Calculated properties

With HSE, we obtain for MgCd3Te4 (P-43m) a lattice parameter a of 6.535 Å, a crystal density of 5.187 g/cm3, an average nearest-neighbour interatomic distance of 2.814 Å and a mean separation ⟨d⟩ between tellurium and its 4 closest neighbors of 2.830 Å.

Calculations on Cu substituting for Au in NiAu2In (P4/mmm) (1 in 16) with HSE yield an energy of substitution of -0.04 eV.

Calculations on a (100) slab of orthorhombic Hf$_2$TaNbO$_8$ (Cmm2) (t$_{film}$ = 10.2 Å) with r²SCAN (remark: doubtful: a label or description may not fit the structure that was computed) yield an E$_{surf}$ of 0.88 J m⁻².

Calculations on a neutral Cr-site vacancy in rhombohedral MgFeCr$_3$AlO$_8$ (R3m) (cell size N$_{atoms}$ = 28) with TM (remark: not the ground state) yield a density of states within about 0.4 eV of the Fermi energy of 0.302 states/eV per atom, a spin polarization near the Fermi level of 2.91 %, a total spin moment m$_s$ of the cell of 23.7 μ_B and a highest spin moment of any atom of 3.929 μ_B.

Calculations on the (010) surface of Ir2Si (Pnma) (6.0 Å film) with HSE (remark: doubtful: it includes the strain energy of another functional's geometry) yield an E$_{surf}$ of 2.57 J m⁻².

With SevenNet-0 (machine-learned potential), we obtain for monoclinic Sc$_2$Cr$_2$CSi$_2$ (C2/m) a VRH shear modulus G of 31.75 GPa, an E$_{VRH}$ of 86.37 GPa, a Voigt-Reuss-Hill Poisson ratio ν$_{VRH}$ of 0.360, a polycrystalline longitudinal elastic wave velocity v$_l$ of 5.776 km/s, a polycrystalline transverse sound velocity of 2.700 km/s and a Θ$_D$ (elastic) of 373.1 K.

With rVV10, we obtain for a sheet of Pt3TeS4Se (R3) (1 layer) (remark: doubtful) an electron affinity (EA) of 4.20 eV.

With r²SCAN, we obtain for neutral Au on the Ag site in trigonal AuAg (P$\bar{3}$m1) (cell size N$_{atoms}$ = 36) (remark: doubtful) a density of states within about 0.4 eV of the Fermi energy of 0.322 states/eV per atom.

With HSE, we obtain for Cd incorporated on the Ge sublattice in tetragonal molybdenum digermanide (sublattice concentration 1/18) an energy of substitution of 1.95 eV.

With GGA-PBEsol, we obtain for Br substituting for Te (site 1 of 3) in Ag2SiTe3 (Cc) (1 in 18) a lattice parameter a of 7.465 Å, a cell parameter along the b axis of 13.29 Å, a unit-cell edge length c of 7.515 Å, an average distance from the dopant site to its 4 nearest neighbors of 3.120 Å and a relative change in volume per atom of 1.447 %.

Calculations on Bi incorporated on the Se sublattice in rhombohedral MgZnSeTe (R3m) (sublattice concentration 1/16) with r²SCAN yield a total spin moment m$_s$ of the cell of 1 μ_B and a highest spin moment of any atom of 0.274 μ_B.

Calculations on a neutral selenium-on-sulfur antisite defect in W2SSeTe2 (P3m1, no. 156) (periodic cell with 24 atoms) with HSE yield a theoretical widest band gap in the vicinity of the Fermi level of 0.611 eV and a theoretical energy of the lowest unoccupied state relative to the highest occupied state of 0.611 eV.

Calculations on Au substituting for Cu in NbCo2Cu (Fm-3m) (1 in 8) with LAK yield a density of states within about 0.4 eV of the Fermi energy of 0.462 states/eV per atom.

Calculations on rhombohedral HfFeNi$_4$ (R3m) with PET-OMat-S (machine-learned potential) yield a bulk modulus K of 177 GPa.

With AM05, we obtain for As incorporated on the Te sublattice (next to 3 Sb) in a sheet of ScSbSe$_2$Te (sublattice concentration 1/6) (remark: doubtful: it includes the strain energy of another functional's geometry) an energy of substitution of 0.55 eV.

With HSE, we obtain for rhombohedral perovskite BiAlO$_3$ a theoretical widest band gap in the vicinity of the Fermi level of 4.093 eV and a theoretical energy of the lowest unoccupied state relative to the highest occupied state of 4.093 eV.

Calculations on orthorhombic Nb$_2$Sn$_3$ (Cmce) with PET-OMat-S (machine-learned potential) yield a volume of 21.8 Å3/atom.

Calculations on a (0001)-oriented slab of Ca$_4$Pt$_2$Pd (≈8-Å-thick layer, indices in the ordered crystal's lattice basis) with GGA-PBEsol yield a work function of 2.50 eV.

With GGA-PBEsol, we obtain for a (10$\bar{1}$1) slab of hexagonal Eu (europium) (P6$_3$/mmc) (t$_{film}$ = 11.6 Å) a magnetization M of 7.55 μB/atom.

With HSE, we obtain for the (110) surface of Mg4La2AuAg (Amm2) (6.0 Å film) a theoretical E$_g$ of 0.00 eV.

With HSE, we obtain for Ga incorporated on the Zn sublattice (site 2 of 5) in trigonal MgZn$_5$Te$_6$ (P3m1) (sublattice concentration 1/15) (remark: doubtful: it includes the strain energy of another functional's geometry) an energy of substitution of 1.41 eV.

With r²SCAN, we obtain for a (100) slab of tetragonal VSiSb (P4/nmm) (t$_{film}$ = 3.5 Å) a highest spin moment of any atom of 1.929 μ_B.

Calculations on a (010) slab of monoclinic La$_3$In$_2$Ga$_2$ (C2/m) (t$_{film}$ = 6.2 Å) with HSE yield a theoretical E$_g$ of 0.00 eV.

With GGA-PBEsol, we obtain for Ta incorporated on the Hf sublattice in monoclinic Y$_2$HfO$_5$ (C2/c) (sublattice concentration 1/4) a total spin moment m$_s$ of the cell of 1 μ_B and a highest spin moment of any atom of 0.335 μ_B.

Calculations on neutral interstitial Ge in hexagonal Co$_7$Ge$_2$Si$_2$ (P$\bar{6}$m2) (cell size N$_{atoms}$ = 33) with GGA-PBEsol (remark: doubtful) yield a total spin moment m$_s$ of the cell of 0.000 μ_B.

Calculations on tetragonal BaY$_2$O$_2$ (I4/mmm) with r²SCAN yield a lattice parameter a of 3.979 Å, a unit-cell edge length c of 18.41 Å, a crystal density of 3.954 g/cm3, an average nearest-neighbour interatomic distance of 2.586 Å and a minimum interatomic distance of 2.238 Å.

Calculations on a (001) slab of orthorhombic FeNi$_2$ (Cmcm) (t$_{film}$ = 7.0 Å) with HISS (remark: doubtful: the cells may be in different spin or electronic states, so their differences needn't come from the stated change) yield a density of states within about 0.2 eV of the Fermi energy of 0.199 states/eV per atom, a spin polarization near the Fermi level of 10.69 % and a highest spin moment of any atom of 3.468 μ_B.

With r²SCAN, we obtain for a neutral Sn vacancy (next to 1 Ag and 6 Au) in Au5Ag3In6Sn2 (Pmm2) (32-atom cell) (remark: doubtful) a density of states within about 0.4 eV of the Fermi energy of 0.345 states/eV per atom.

With HSEsol, we obtain for rhombohedral Sr$_2$ScBiO$_6$ (R$\bar{3}$) a theoretical E$_g$ of 3.91 eV.

Calculations on the (10-11) surface of Pt3Pd2Zn4 (P-3m1) (10.1 Å film) with vdW-DF3-opt2 (remark: doubtful: it includes the strain energy of another functional's geometry) yield an E$_{surf}$ of 1.70 J m⁻².

With MACE-MPA-0 (machine-learned potential), we obtain for a (11$\bar{2}$0) slab of hexagonal Ca$_3$InO (P6$_3$/mmc) (t$_{film}$ = 10.2 Å) an E$_{surf}$ of 0.72 J m⁻².

With HSE, we obtain for a (110) slab of tetragonal Al$_2$AsBi (I$\bar{4}$2d) (t$_{film}$ = 4.3 Å) an average nearest-neighbour interatomic distance of 2.482 Å, a slab thickness d between the centres of the outermost atoms of 3.142 Å and a minimum interatomic distance of 2.398 Å.